DFT results

Crystal, System, Functional, Mean ε_trans [%]
wurtzite indium monoarsenide, +1.6% uniaxial strain along [0001], r2SCAN, -0.322